{"compound": "BPSG oxide with atomic ratios B/Si = 3/14 and P/Si = 2/14 (simulation cell Si28B6P4O75)", "system": "reaction Si-O + HCl → Si-Cl + H-O of one molecule with one Si-O bond, single typical site: bond length 1.6 Å, Si under attack with 4 O neighbors, departing O with 2 Si neighbors and a bond angle of 138°", "method": "r2SCAN+rVV10", "remark": "the glass is a bond-switching model; the attacked bond doesn't fully break", "ΔE_ZPE for the reaction (starting from the free gas and the empty glass) [eV]": 0.10}
{"compound": "otherwise H-covered Ge(001)-2×1", "system": "reaction SiH2Cl* + H* → SiH2* + HCl(g) (elimination from an adsorbed fragment; the group's Cl leaves with the other site's H) at the two atoms of one dimer (Ge-SiH2Cl and Ge-H), 2.56 nm² cell", "method": "r2SCAN+rVV10", "remark": "the path's product lies well above the lowest", "ZPE correction to the reaction energy, with separated products as the final state [eV]": -0.08}
{"compound": "adsorbate-free GaAs(110)", "system": "etch step F2(g) → F (on 1 As) + F (on 1 Ga) (F2 breaking its F-F bond), periodic slab with a lateral area of 1.35 nm²", "method": "r2SCAN+rVV10", "ZPE correction to the reaction energy (separated reactants → product) [eV]": 0.04}
{"compound": "otherwise H-covered Ge(001)-2×1", "system": "reaction Si3H8(g) → Si2H5* + SiH3* (dissociative adsorption; Si2H5 goes to the Ge atom and SiH3 to the Sn atom) at the two atoms of one dimer (bare Ge and bare Sn), 2.56 nm² cell", "method": "r2SCAN+rVV10", "remark": "one fragment hasn't reached its own site; other bonds change too", "zero-point energy correction to the reaction energy from the separated reactants to the product [eV]": 0.05}
{"compound": "amorphous Zr2Al2O7", "system": "reaction Zr-O + H2 → Zr-H + H-O of one molecule with one Zr-O bond, at one 2.12 Å bond picked for a low transition state, with the attacked Zr bonded to 6 O, and the leaving O to 2 Al and 1 Zr at angles of 108° and 130° to the bond", "method": "r2SCAN+rVV10", "remark": "a learned potential made the glass; other bonds change too; the attacked bond doesn't fully break", "ΔE_ZPE for the reaction (starting from the free gas and the empty glass) [eV]": 0.21}
{"compound": "SiO2(101) (α-cristobalite, 4.9 single silanols/nm²)", "system": "reaction O-SiH3* + OH → O-SiH2(OH)* + H (ligand's substitution by a radical; following O-H* + SiH3(NiPr2) → O-SiH3* + HNiPr2; the grafted Si is bonded to one O of the surface), periodic cell with a 1.63 nm² cross section", "method": "r2SCAN+rVV10", "ZPE contribution to ΔE_rxn (separated products relative to separated reactants) [eV]": -0.03}
{"compound": "hydroxylated bixbyite In2O3(111) with 3.4 bridging OH/nm²", "system": "reaction OH* + H2S → SH* + H2O (surface group's replacement), 1.78 nm² slab cell", "method": "r2SCAN+rVV10", "remark": "the product isn't quite the equation's", "ZPE(separated products) − ZPE(separated reactants) [eV]": 0.06}
{"compound": "amorphous Si3N4 with 4.3 NH2 and 4.3 NH per nm²", "system": "etch step (*N)3Si(NH2) + HCl(g) → (*N)2SiCl(NH2) + *NH (HCl breaking the Si-N back bond), site with one Si atom initially bonded to four N atoms (1.73, 1.73, 1.79, 1.79 Å), 1.16 nm² surface cell", "method": "r2SCAN+rVV10", "remark": "its edge-sharing tetrahedra may be unusually reactive; one patch of a glass that a learned potential made; one site of one small amorphous model; the surface is metastable, as it has a lower form", "zero-point energy correction to the reaction energy, from separated reactants to product [eV]": 0.16}
{"compound": "bare TiN(111) with Ti as the outermost layer", "system": "etch step SF6(g) → 6 F (each on 3 Ti) + S (on 3 Ti) (SF6 breaking its S-F bond), lateral cell area of 0.93 nm²", "method": "r2SCAN+rVV10", "remark": "r2SCAN+rVV10's magnetism here may be an artefact", "zero-point energy correction to the reaction energy, from separated reactants to product [eV]": -0.17}
{"compound": "amorphous Si2N2O with 1.7 × 10¹⁴ NH2/cm², 3.4 × 10¹⁴ OH/cm² and 3.4 × 10¹⁴ NH/cm²", "system": "etch step (*O)Si(OH)3 + H2O(g) + H2O(g) → *OH + H2O(g) + Si(OH)4(g) (H2O breaking the last Si-O back bond, with a second H2O as the proton's relay; once the site has reacted with 2 H2O), Si center with Si-O distances of 1.62, 1.63, 1.63 and 1.68 Å before reaction, 1.68 Å bond cleaved, 1.18 nm² simulation cell", "method": "r2SCAN+rVV10", "remark": "its edge-sharing tetrahedra may be unusually reactive; one patch of a glass that a learned potential made; one site of one small amorphous model; the surface is metastable, as it has a lower form", "ΔE_ZPE (separated reactants → separated products) [eV]": -0.03}
{"compound": "Si(100) 2×1 with both atoms of every dimer bearing one F", "system": "etch step (*Si)2(*SiF)SiF + F(g) → (*Si)2SiF2 + *SiF• (F• breaking the Si-Si dimer bond; biaxially strained by +2%), lateral cell area of 1.23 nm²", "method": "r2SCAN+rVV10", "zero-point energy correction to the reaction energy, from separated reactants to product [eV]": 0.06}
{"compound": "hydroxylated α-Al2O3(1-102), with 4.1 terminal OH and 4.1 bridging OH per nm²", "system": "etch step *Al + *OH + HF(g) → *Al-F + H2O(g) (HF turning OH into H2O), 1.22 nm² cell", "method": "r2SCAN+rVV10", "ΔE_ZPE (separated reactants → separated products) [eV]": 0.02}
{"compound": "amorphous Ta2O5 network", "system": "reaction Ta-O + HBr → Ta-Br + H-O of one molecule with one Ta-O bond, representative scissile bond of 1.9 Å, attacked Ta center 6-fold coordinated by O, departing O 3-fold by Ta, angled 125° and 140° from that bond", "method": "r2SCAN+rVV10", "remark": "a learned potential made the glass; other bonds change too; the molecule splits at another bond first; the attacked bond doesn't fully break", "ΔE_ZPE for the reaction (starting from the free gas and the empty glass) [eV]": 0.18}
{"compound": "amorphous sp²-bonded BN", "system": "reaction B-N + HCl → B-Cl + H-N of one molecule with one B-N bond, at one 1.47 Å bond picked as typical, with the attacked B bonded to 3 N, and the leaving N to 3 B at angles of 110° and 122° to the bond", "method": "r2SCAN+rVV10", "remark": "the glass is a bond-switching model; the molecule splits at another bond first", "ΔE_ZPE for the reaction (starting from the free gas and the empty glass) [eV]": 0.13}
{"compound": "Si0.5Ge0.5(100)-2×1 capped with one F per dimer atom", "system": "etch step (*Ge)(*Si)(*SiF)GeF + F(g) → (*Ge)(*Si)GeF2 + *SiF• (F• breaking the Ge-Si dimer bond, from the Ge side), at a site where one Ge atom starts bonded to F at 1.74, Si at 2.40, Si at 2.47, Ge at 2.44 Å, 1.22 nm² cell", "method": "r2SCAN+rVV10", "remark": "one random arrangement of the alloy", "zero-point energy correction to the reaction energy, from separated reactants to product [eV]": 0.04}
{"compound": "amorphous SrTiO3 network", "system": "reaction Sr-O + H2 → Sr-H + H-O of one molecule with one Sr-O bond, at one 2.47 Å Sr–O bond chosen for a low-energy product, with the attacked Sr bonded to 8 O and the leaving O bonded to 1 Ti and 2 Sr at 102° and 117° to the bond", "method": "r2SCAN+rVV10", "remark": "a learned potential made the glass; other bonds change too; reducing the cations instead may be far more favourable; the attacked bond doesn't fully break", "ΔE_ZPE for the reaction (starting from the free gas and the empty glass) [eV]": 0.22}